First-principles data

BaInAlGe2 [No. 156] | rVV10+U+SOC | computed energy gap 0.00 eV
3R-AgAlO2 | SG4 | εs 10.9